| Formula | Space group | Case | Theory | Remark | Result |
|---|---|---|---|---|---|
| polar orthorhombic (Pca21) HfO2 with N on 3.12% of the anion sites and compensating vacancies on 1.56% of the O sites | - | (001) film at 0% biaxial strain, Hf32O61N2 cell | DFT-r2SCAN | not checked against measurements | a-axis lattice constant 5.242 Å; unit-cell parameter b 5.032 Å; lattice parameter c 5.077 Å |
| HfO2 | Pca21 | La on Hf's site next to Ta on Hf's site, charge -1, spin 1/2, about C1 symmetry, nucleus: Ta with 7 O at 1.94 to 2.26 Å, part of the defect and with the most spin | r2SCAN on HSE06 geometries | transition-metal guests' couplings missed their lab check; the electron may be partly the host's own; the orbital term is left out, and may be large; the isotropic part lacks core polarization; in a test radical the isotropic part was over 25% off the all-electron value | anisotropic hf constant b(¹⁸¹Ta) (defined by A∥ = a + 2b) 64.3 MHz |
| MoP | P-6m2, #187 | Li solute, element-rich limits at μ_i = μ_i(pure element) or where a vacancy formation energy reaches zero, other compounds neglected | PBEsol on r2SCAN geometries | not checked against measurements | equilibrium E_a for interstitial diffusion from the ground-state site, Mo-rich 2.81 eV; equilibrium E_a for interstitial diffusion from the ground-state site, P-rich 4.34 eV |
| gallium zinc oxide (amorphous, 1 Ga per 5 Zn) | - | Zn atom (bonded to 4 O; 2.57 Å from the defect) (the lower in shift of 2 such) at interstitial H (charge +1; as a hydroxyl; nearest metals Zn at 2.3 Å, Zn at 2.3 Å, Zn at 2.5 Å, Zn at 2.6 Å and Zn at 2.6 Å) | DFT-r2SCAN | not checked against measurements; a learned potential made the glass; without the cell's charged background, about 0.2 eV higher per unit of positive charge; with the core hole its sign may differ | Zn 1s binding energy shift in the initial-state approximation, relative to the Zn mean in the pristine film 0.28 eV; initial-state chemical shift of the Zn 1s XPS binding energy from the same atom's defect-free value 0.13 eV |